[PET-OMat-S+D3(BJ) (machine-learned potential)] CdZn3O4 (space group #38): bulk modulus = 112 GPa